Computed values

r2SCAN meta-GGA gives SrCu2O3 [Cmmm, No. 65] a mh* along a of 0.43 m_e and a m*h,b of 4.8 m_e.

r2SCAN meta-GGA predicts that Sr7Y6SeF30 [R-3] has a basal-plane hole effective mass of 37 m_e.

r2SCAN+rVV10 predicts that Cs5InBr6 [C2/m] has an effective mass of holes at an angle of 3° to [10−1] of 3.6 m_e, an effective mass of holes at an angle of 3° to [101] of 10 m_e and a m*h,b of 36 m_e.

r2SCAN+rVV10 predicts that C14H12N4O3 [P-1] has a hole band mass in a direction inclined at 18° to [100] of 3.4 m_e and a hole effective mass mh* at 19° from the b* axis of 7.4 m_e.